Computed values

At the DFT-PBEsol level, the (20-1) surface of Lu4Hf6Ga2N5 (space group C2/m) shows a specific surface energy of 1.9 J m-2.